First-principles data

Crystal  Space group  Theory  Elastic shear modulus [GPa]  Modulus of elasticity [GPa]
YBiO$_{4}$  P2/c, monoclinic  r2SCAN  43  116
Y$_{2}$Zr$_{6}$N$_{9}$  P$\bar{3}$1m, trigonal  r2SCAN  139  341
MgCdS2  I-42d  r²SCAN+rVV10  18  50
2H-SnS$_{2}$  P$\bar{3}$m1, trigonal  r²SCAN+D4  22  53
Rb$_{2}$CuAlAs$_{2}$  Ibam, orthorhombic  r²SCAN+rVV10  17  42
Ba$_{3}$BiAs  P2$_{1}$/c, monoclinic  r²SCAN+rVV10  12  31
K$_{2}$ZnO$_{2}$  Ibam, orthorhombic  r²SCAN+rVV10  15  42
Ag$_{2}$MnTeO$_{6}$  P$\bar{3}$1c, trigonal  r²SCAN+U  17  48
CsK2Bi2Ta3O12  C2/m  r2SCAN  23  60
Cu(HSO$_{4}$)$_{2}$  P2$_{1}$/c, monoclinic  r²SCAN+U+rVV10  19  47
Rb2SrTaO3N  Pc  r²SCAN+rVV10  37  92
Cr$_{3}$Ru$_{2}$Ge$_{2}$  P4/mmm, tetragonal  r2SCAN  104  251